Computed values

interstitial H near SiO<sub>2</sub> on the (0001) and (000-1) faces of 4H-SiC, 2.0 Å into the amorphous SiO2 from interface 2, the C face, (000-1), of 4H-SiC against SiO2, bonded to 1 O at charge +1, bonded to 1 C at charge -1 | TASK (remark: one site in one model; a metastable level in HSE06; the H stays a proton, with its electrons on the stack's own atoms; the same calculation in HSE06 missed its lab check) | (+1/0) charge transition level above the VBM of 4H-SiC: 0.69 eV